DFT (r2SCAN) gives GaSc2Zn3 in Pmm2 an average Sc Bader charge of 1.49 e, an average Zn Bader charge of -0.70 e and an average Ga Bader charge of -0.89 e.
r²SCAN+rVV10 gives GeLa8S3Se4 in R-3m an average La Bader charge of 1.57 e, an average Ge Bader charge of -1.94 e, an average Se Bader charge of -1.46 e and an average S Bader charge of -1.59 e.
r²SCAN+rVV10 predicts that SeTe2Y3 in C2/m has an average Y Bader charge of 1.62 e, an average Te Bader charge of -1.52 e and an average Se Bader charge of -1.84 e.
r²SCAN+rVV10 gives Cs2Li2GeCl6 in C2/m an average Cs Bader charge of 0.88 e, an average Li Bader charge of 0.89 e, an average Ge Bader charge of 1.21 e and an average Cl Bader charge of -0.79 e.
DFT (r2SCAN) predicts that Sr3In8 in Immm has an average Sr Bader charge of 1.40 e and an average In Bader charge of -0.53 e.
DFT (r2SCAN) gives Na2Bi5AuO11 in P4/mbm an average Na Bader charge of 0.89 e, an average Bi Bader charge of 2.08 e, an average Au Bader charge of 1.00 e and an average O Bader charge of -1.20 e.
DFT (r2SCAN) gives La4Ni2Ga5 in P2/m an average La Bader charge of 1.32 e, an average Ni Bader charge of -0.79 e and an average Ga Bader charge of -0.74 e.
DFT (r2SCAN) predicts that MgCuAl in Amm2 has an average Mg Bader charge of 1.57 e, an average Cu Bader charge of -1.61 e and an average Al Bader charge of 0.04 e.
r²SCAN+rVV10 predicts that Cs2LiGeCl5 in Cmc21 has an average Cs Bader charge of 0.86 e, an average Li Bader charge of 0.90 e, an average Ge Bader charge of 1.17 e and an average Cl Bader charge of -0.76 e.
r²SCAN+rVV10 gives C6H16Cl4N2Pb in P21/c an average N Bader charge of -1.15 e, an average H Bader charge of 0.23 e, an average Pb Bader charge of 1.32 e, an average C Bader charge of 0.04 e and an average Cl Bader charge of -0.72 e.
DFT (r2SCAN) predicts that As4Ni3PdTiZr2 in Pm has an average Zr Bader charge of 1.60 e, an average Ti Bader charge of 1.47 e, an average Ni Bader charge of -0.20 e, an average Pd Bader charge of -0.38 e and an average As Bader charge of -0.93 e.
r²SCAN+rVV10 gives C12H12GdNaO12 in C222_1 an average Na Bader charge of 0.91 e, an average Gd Bader charge of 2.27 e, an average H Bader charge of 0.36 e, an average C Bader charge of 0.64 e and an average O Bader charge of -1.27 e.
DFT (r2SCAN) gives Gd2S3 in Pnma an average Gd Bader charge of 1.93 e and an average S Bader charge of -1.29 e.
DFT (r2SCAN) gives MoW in P2_1/m an average W Bader charge of -0.11 e and an average Mo Bader charge of 0.11 e.
DFT (r2SCAN) predicts that Sr6Zn5In in Cmmm has an average Sr Bader charge of 1.24 e, an average Zn Bader charge of -1.20 e and an average In Bader charge of -1.48 e.
DFT (r2SCAN) gives P2Pd7Sc in I4/mmm an average Sc Bader charge of 1.68 e, an average Pd Bader charge of -0.24 e and an average P Bader charge of 0.01 e.